DFT results

compound, symmetry, theory, energy of formation [eV/atom]
Sn2V4C3Ge3, P3m1, rev-vdW-DF2, 0.5
Au2F7FeNi, Imma, PBE+U, -1.8